{"formula": "GaScSb2", "sg": "#156", "xc": "DFT (LDA)", "volume [A^3/atom]": 31.1}